When calcium-doped wurtzite ZnS (33.3% of cation sites) (stress-free, one quasi-random Zn32Ca16S48 cell) is calculated with r2SCAN+rVV10, the mean basal-plane Born effective charge of Zn (⊥ c) is 1.97 e, the average Born effective charge of Zn, ∥ c is 1.99 e, the mean basal-plane Born effective charge of Ca (⊥ c) is 2.18 e, the average Born effective charge of Ca, ∥ c is 2.40 e, the mean basal-plane Born effective charge of S (⊥ c) is -2.04 e and the average Born effective charge of S, ∥ c is -2.13 e.